At the RPBE level, the (101̄16) facet of rhombohedral SrLa₂Y₅NiBi₆S₂ (R3m) (remark: on the Ni side of (1 0 −1 16), with the saddle 0.20 eV below the gas) shows a dissociative adsorption barrier of gas-phase H₂ (RPBE) of 0.00 eV. According to RPBE, the (001) surface of Pd6AsS (Pmc21) (remark: on the second side of (001), next to Pd) has a dissociative adsorption barrier of gas-phase H₂ (RPBE) of 0.30 eV, a DFT-RPBE H₂ dissociation barrier relative to the adsorbed molecule of 0.49 eV, a transition-state energy E_TS for dissociative adsorption of H₂ with the RPBE functional of 0.30 eV and a RPBE dissociative adsorption energy of H₂ (adjacent fragments) of 0.01 eV. According to RPBE, the (100) facet of cubic Hf₆TiN₈ (Fm3̄m) (remark: on the Hf2TiN4 side of (100), next to Hf and N) has a dissociative adsorption barrier of gas-phase H₂ (RPBE) of 0.41 eV, a transition-state energy E_TS for dissociative adsorption of H₂ with the RPBE functional of 0.41 eV and a RPBE dissociative adsorption energy of H₂ (adjacent fragments) of -0.18 eV. According to RPBE, the (001) facet of tetragonal MgMn₄N₅ (I4/m) (remark: on (001), next to Mn and N) has a dissociative adsorption barrier of gas-phase H₂ (RPBE) of 0.97 eV, a transition-state energy E_TS for dissociative adsorption of H₂ with the RPBE functional of 0.97 eV and a RPBE dissociative adsorption energy of H₂ (adjacent fragments) of 0.24 eV. According to RPBE, the (100) facet of monoclinic RhTe₂ (C2/m) (remark: on (100), next to Rh and Te) has a dissociative adsorption barrier of gas-phase H₂ (RPBE) of 0.75 eV, a transition-state energy E_TS for dissociative adsorption of H₂ with the RPBE functional of 0.75 eV and a RPBE dissociative adsorption energy of H₂ (adjacent fragments) of 0.30 eV. According to RPBE, the (001) surface of Pt18Te17 (Cm) (remark: on the first side of (001), next to Pt) has a dissociative adsorption barrier of gas-phase H₂ (RPBE) of 0.46 eV and a transition-state energy E_TS for dissociative adsorption of H₂ with the RPBE functional of 0.46 eV. At the RPBE level, the (0001) facet of trigonal Ni₂Pt₇ (P3̄1m) (remark: on (0001), next to Pt) shows a dissociative adsorption barrier of gas-phase H₂ (RPBE) of 0.20 eV, a transition-state energy E_TS for dissociative adsorption of H₂ with the RPBE functional of 0.20 eV and a RPBE dissociative adsorption energy of H₂ (adjacent fragments) of -0.21 eV. According to RPBE, the (110) facet of tetragonal TaNb₄S₄ (I4/m) (remark: on (110), next to Nb) has a dissociative adsorption barrier of gas-phase H₂ (RPBE) of 0.28 eV, a DFT-RPBE H₂ dissociation barrier relative to the adsorbed molecule of 0.41 eV, a transition-state energy E_TS for dissociative adsorption of H₂ with the RPBE functional of 0.28 eV and a RPBE dissociative adsorption energy of H₂ (adjacent fragments) of 0.14 eV.